Simulation summary

CrCu3 [Fm-3m] | DFT (PBEsol) (remark: not the ground state; without LO-TO splitting) | highest optical phonon frequency at Γ 261 cm⁻¹
Ti6BSb2 [P-62m] | DFT (PBEsol) (remark: doubtful) | phonon-limited in-plane resistivity ρab at 300 K 152.4 uOhm cm | 300 K lattice-scattering resistivity along c 24.04 uOhm cm | λe-ph 0.198 | electron MFP at 300 K 6.492 nm